formula & space group & theory & result \\
\hline
Ta3Nb2W3 & Immm & DFT (r2SCAN) & Bader volume averaged over Ta sites 16.0 Å^3; Bader volume averaged over Nb sites 15.4 Å^3; Bader volume averaged over W sites 19.3 Å^3 \\
BaBiS3 & P2_12_12_1 & r2SCAN shifted to the HSE06 gap + spin-orbit coupling & static refractive index n(0) 2.82; high-frequency dielectric constant 7.96; refractive index at 589 nm 3.44; static electronic birefringence 0.235; Δn at 589 nm 0.661; energy at which direct absorption first reaches 1 per micrometre 1.64 eV \\
Sr2SnO2Se2 & C2/m & r2SCAN + spin-orbit coupling & valence-band spin splitting 0.00 meV; linear spin-splitting coefficient for holes 0.00 eV Å; conduction-band spin splitting 0.00 meV; conduction band spin splitting parameter α_c 0.00 eV Å \\
Pr2Ti3O8Cl2 & Pbcn & DFT (r2SCAN) & Bader volume averaged over Pr sites 17.3 Å^3; Bader volume averaged over Ti sites 7.0 Å^3; Bader volume averaged over O sites 13.9 Å^3; Bader volume averaged over Cl sites 26.0 Å^3 \\